Calculated properties

An ordered monolayer of the alcohol C18H38O (R-OH → RO* + H*, R = octadecyl, H* on a surface anion) on bare (10-10) surface of AlN (packing density 3.24 molecules/nm², 1 per supercell) was studied in r2SCAN+rVV10 on rev-vdW-DF2 geometries (remark: not checked against measurements), where its monolayer formation energy per molecule from the uncoated substrate and the vapor (negative values favorable) equals -4.72 eV.
The reaction Ga(C2H5)3(g) → Ga(C2H5)2* + C2H5* (dissociative adsorption) at neighbouring atoms of two dimers in one row (bare Si and bare Si) on otherwise H-saturated Si(001)(2×1) (periodic surface cell, 2.36 nm²) was studied in rev-vdW-DF2//r2SCAN+rVV10 (remark: not checked against measurements), where its E_ads before reaction (negative = bound) equals -1.21 eV and its E(product) − E(separated reactants) equals -3.19 eV.
Within HSE06, H_i near the Al2O3/In0.5Ga0.5As(110) interface (0.1 Å into the amorphous Al2O3 from interface 2, the lower (110) face of In0.5Ga0.5As against Al2O3, bonded to 1 As at charge +1, bonded to 1 As at charge -1) (remark: one site in one model) is found to have a net spin moment, q = 0 of 1 μ_B, a shortest bond distance from the H atom, to a neighbouring As, charge state 0 of 1.508 Å, a Q(H) from IAO analysis, charge state 0 of -0.01 e and a maximum on-site spin moment from Hirshfeld partitioning, on Ga, charge state 0 of 0.30 μ_B.
Within PBEsol, the band of the bend of OH bonded to two Zn (mixed with the bend of OH bonded to Ga; the higher in wavenumber of 2 such; one mode per cell) at the reacting site before the step O-H* + O-SiH2(NEt2)* → (O)2SiH2* + HNEt2 (earlier: SiH2(NEt2)2 binds at O-H and loses NEt2 as HNEt2) on InGaZnO4 (amorphous, surface OH: 6.9 nm⁻²) (supercell cross-section 1.2 nm²) (remark: not checked against measurements; one small patch, and a learned potential made the glass; rough, from few k-points) is found to have an IIR per cell (in-plane, x + y) of 280 km/mol.
Manganese in an interstitial position (Mn(i)) in MgAl2O4 spinel (No. 227) was studied in DD-RSH-CAM (remark: a lower state may be missing; a charge may not be stable; a further charge may be stable; this method missed its lab check), where its minimum stable charge q_min equals -3 e.
a single W adatom on one layer of pseudomorphic Ru on Cu(111) was studied in RPBE (remark: not checked against measurements; a lower route may have been missed; the adatom is metastable, as it's lower once it enters or rearranges the surface; it may sink or react before it hops; the adatom is partly embedded, or the surface buckles under it; the added element's arrangement is assumed), where its adatom–surface atom exchange barrier, Eex equals 0.275 eV.
A rhodium-for-gallium substitution (RhGa) in GaP was studied in DD-RSH-CAM (remark: less sure for a partly filled d or f shell; a charge may not be stable), where its trap level Et − Ev (+2/+1) equals 0.02 eV and its trap depth Ec − Et (+2/+1) equals 2.30 eV.
the reaction Ni(EtCp)2* + H* → Ni(EtCp)* + EtCpH* on Ni/Si-terminated NiSi(010) (axes b < a < c) (EtCpH: 1-ethylcyclopentadiene) was studied in rev-vdW-DF2 (remark: this method puts whole depositions too far uphill), where its reaction energy with each species adsorbed separately equals -2.61 eV.
Interstitial H next to interstitial H in beta-Si3N4 (P63/m) (net spin 1 μB at charge -1 and 0 μB at charge -2, in a metastable form at charge -1) was studied in DD-r2SCAN (remark: one charge is never the lowest (negative U); the pair isn't bound at some charges; such values missed their lab check), where its reorganisation energy λ for q = -1, starting at the q = -2 equilibrium geometry equals 1.08 eV, its Huang–Rhys factor in charge state -1, starting from the geometry of charge state -2 equals 15, its effective phonon energy at charge -1, -1/-2 configuration coordinate equals 68 meV, its reorganisation energy λ for q = -2, starting at the q = -1 equilibrium geometry equals 1.82 eV, its Huang–Rhys factor in charge state -2, starting from the geometry of charge state -1 equals 21 and its effective phonon energy at charge -2, -1/-2 configuration coordinate equals 84 meV.
Within rev-vdW-DF2, the overall reaction WF6(g) + (3/2) CH3OH(g) = W(s) + (3/2) CO(g) + 6 HF(g) (remark: this method missed its lab check, putting depositions too far uphill) is found to have a ΔEel for the reaction of 5.13 eV, a reaction free energy ΔG(T = 200 °C, pi = 1 bar for each gas) of 1.48 eV, a reaction free energy ΔG(T = 300 °C, pi = 1 bar for each gas) of 0.79 eV and a reaction free energy ΔG(T = 400 °C, pi = 1 bar for each gas) of 0.09 eV.
The reaction O-H* + Si2Cl6 → O-Si(SiCl3)Cl2* + HCl (first ligand exchange; SiCl3 = trichlorosilyl) on GaN(0001), with OH on three in four of the top Ga atoms and H2O on the rest (1.05 nm² cell) was studied in RPBE//r2SCAN+rVV10 (remark: not checked against measurements; a more strongly bound state lies off this path; other bonds change too; the polar slab has an unscreened field), where its E_ads before reaction (negative = bound) equals 1.32 eV.
Within HSE06 ΔSCF on r2SCAN geometries, an O atom (of a hydroxyl; neighbours Ga at 1.88 Å (which has 4 O), Ga at 1.92 Å (5 O); H at 0.981 Å; 0.98 Å from the defect) at interstitial H (charge +1; as a hydroxyl; nearest metals Ga at 2.4 Å, Ga at 2.6 Å, Ga at 2.8 Å, In at 3.1 Å and Zn at 3.1 Å) in amorphous phase of In-Ga-Zn-O with 2:1:1 cation stoichiometry (remark: a learned potential made the glass; without the cell's charged background, about 0.2 eV higher per unit of positive charge) is found to have an O 1s core-level binding energy shift relative to the O average in the defect-free film of 2.20 eV.
Within r2SCAN+rVV10, a (100) superlattice of anatase TiO2 and SnO2 (2 and 1 cation planes in turn, stress-free, space group Imma) (remark: not checked against measurements) is found to have a mean Ti–X distance (X = bonded atom) of 1.962 Å, a length of the shortest bond to any titanium atom of 1.889 Å, an effective coordination number (ECoN) of Ti of 5.9, a maximum Ti displacement from the ideal position of 0.07 Å, a mean Sn–X distance (X = bonded atom) of 2.023 Å and a length of the shortest bond to any tin atom of 1.993 Å.
Within rev-vdW-DF2//r2SCAN+rVV10, the etch step *ZrBr2 + HBr(g) → *ZrBr2-Br + H (on 1 O), where Br is shared with Zr (HBr splitting its H-Br bond; once the site has reacted with 2 HBr) on clean (001) face of ZrO2 in the monoclinic phase (supercell cross-section 1.07 nm²) (remark: not checked against measurements; the surface is metastable, as it has a lower form) is found to have an adsorption energy E_ads before reaction (negative = exothermic) of -0.42 eV.
the first intermediate in the aqueous cleavage of the Si-Si bond of SiH(SiH3)F-SiH3 (a cluster model of silicon) by water (helped by H3PO4) (3 further explicit waters, etchant at 1 mol/L, associative path; at this point: adduct) was studied in B3LYP-D4/C-PCM, where its Si–Si(leaving group) distance equals 2.474 Å, its new Si–O bond length equals 1.736 Å and its angle of the new bond relative to the bond to the leaving group equals 92 °.
Within r2SCAN, a Ga atom (bonded to 4 O; 3.17 Å from the defect) at interstitial H (charge -1; as a hydroxyl; nearest metals Ga at 2.3 Å, In at 2.7 Å, In at 2.8 Å, In at 3.1 Å and Ga at 3.2 Å) in amorphous phase of In-Ga-Zn-O with 2:3:1 cation stoichiometry (remark: not checked against measurements; a learned potential made the glass; it may ionize in a larger cell; metals trap two of the electrons, and in HSE06 such forms are almost never as stable as charge +1; without the cell's charged background, about 0.2 eV higher per unit of positive charge; with the core hole its sign may differ) is found to have a Ga 1s XPS binding energy shift (initial-state approximation) referenced to the mean of all Ga sites in the defect-free film of 0.29 eV and an initial-state contribution to the Ga 1s binding energy shift, referenced to the same atom with no defect present of 0.10 eV.